Calculated properties

Formula; Case; Functional; Remark; Zr Bader charge [e]; Summed ligand Bader charge [e]; Outward displacement of the Zr atom [Å]; d_min(Zr–surface) [Å]; N_b(Zr–surface), remaining
fluorinated m-ZrO2(-111) with 18.0 F/nm²; top Zr atom (originally bonded to already come out onto the surface, 6.4 Å from its site, and has 6 F) carrying 1 NH3, for a reconstructed variant of the surface, lateral cell area 1.33 nm²; r2SCAN+rVV10; "includes a rearrangement of the surface; the surface has many rebuilt forms, and lower ones may exist; the surface is metastable, as it has a lower form"; 2.79; 0.15; -1.43; 2.06; 5